We ran HSE06 on a complex of yttrium substituting for aluminum and hafnium substituting for aluminum (YAl–HfAl) in AlN (charge -1, spin 1, about Cs symmetry, nucleus: Al with 4 N at 1.88 to 1.90 Å, 5.44 Å from the atom with the most spin, mean of 2 alike) (remark: the isotropic part lacks core polarization) and found that its smallest-magnitude principal component of A(²⁷Al) is 6.75 MHz, its principal ²⁷Al hyperfine coupling of second-largest magnitude is 6.79 MHz and its principal ²⁷Al hyperfine coupling of largest magnitude is 8.05 MHz.